Computed values

With GGA-PBEsol, we obtain for Mo$_{3}$CrN$_{4}$ (No. 12) (+1.5% uniaxial strain along [0001]) a mean density of states in a window of roughly ±0.4 eV centred on E$_{F}$ of 0.550 states/eV per atom, a maximum site-projected spin moment of 0.941 μ_B, a strain energy E$_{s}$ of 4.139 meV per atom and a uniaxial stress (tension positive) of 9.690 GPa.